First-principles data

| compound | case | functional | remark | result |
|---|---|---|---|---|
| a free-standing (101) film of 8 cation layers cut from tetragonal (P42/nmc) ZrO2 | indexed on a 3.6 × 3.6 × 5.2 Å cell, bare | one-shot HSE06 on r²SCAN+rVV10 orbitals and geometries | this method missed its lab check; the k-mesh can miss a band edge | ionization energy (IE) from the bulk VBM to the mean vacuum level of the two faces 8.27 eV |
| unsupported c-HfO₂(111) film (P4̄3m, 5 cation layers) | each surface carrying 1 added HF per 44 Å² | one-shot HSE06 on r²SCAN+rVV10 orbitals and geometries | not checked against measurements; the film left that phase as it relaxed, and what it became depends on the search; sensitive to the arrangement of H; the k-mesh can miss a band edge | mean ionization potential (IP) of the top and bottom surfaces 8.41 eV; electron affinity referenced to the mean vacuum level of the two surfaces 2.16 eV; calculated band gap Eg (counting any surface states) 6.2 eV |
| free-standing (001) slab of antipolar orthorhombic (Pbca) Hf₀.₅Zr₀.₅O₂ with 6 cation layers | (hkl) in the 10.0 × 5.2 × 5.1 Å cell setting, Hf/Zr ordered in alternate planes, in-plane εxx = εyy = -1.5%, no adsorbates | r²SCAN+rVV10 | not checked against measurements; the k-mesh can miss a band edge | mean ionization potential (IP) of the top and bottom surfaces 7.04 eV; electron affinity referenced to the mean vacuum level of the two surfaces 3.13 eV; calculated band gap Eg (counting any surface states) 3.9 eV |